Computed values

compound  symmetry  theory  ΔHf [eV atom⁻¹]
cadmium metagermanate ilmenite  -  r2SCANh  -1.64
Ba3PtI4  P6_3/m  r2SCAN+rVV10  -1.72
CeCo2B2N  I4/mmm  PBE  -0.77
Zr2Ru  I4/mcm  r2SCAN  -0.40
TlCdHfF7  Cmcm  r2SCAN  -3.21
RbLiWO4  I-4  PBE  -2.28
Ac2CuTl  P4/mmm  PBEsol  -0.21
Li3YAs2  P-3m1  PBE  -1.01
Ta5Ge3C  P6_3/mcm  PBEsol  -0.51
Cs2PbSn  Pnn2  r2SCAN+rVV10  -0.30
Sr2NbMoO6  I4/m  r2SCAN+U  -3.02
Li2AlO2F  P-3m1  r2SCAN  -3.04
CoMnF4  Cmmm  HSE06  -2.72
K2NaOsO6  Fmm2  HSE06  -1.19
AgFeSe2  Pmc2_1  r2SCAN  -0.31
NbIBr3  P-1  r2SCAN+rVV10  -0.92
EuBeSiO4  I-4  r2SCAN  -3.14
SrB2O3F2  P321  HSE06  -3.04
SiHS  R-3  r2SCAN  -0.35
Y2MgCu2  P4/mbm  PBE  -0.26
monoclinic TmO(OH)  -  optB86b-vdW  -2.84
KInI4  I-42m  r2SCAN  -1.02
NaMnF4  Cmm2  r2SCAN+U  -2.88
Ta2OsIrSb2  I-42d  PBE  -0.23